DFT results

N on Si's site in zinc-blende SiGe (F-43m) (an ordered alloy, charge +1, Td symmetry) was studied in r2SCAN, where its average N–Ge bond length (4 bonds of the defect N, 64-site supercell, single k-point) equals 2.143 Å and its total spin moment m_spin equals 0 Bohr magnetons.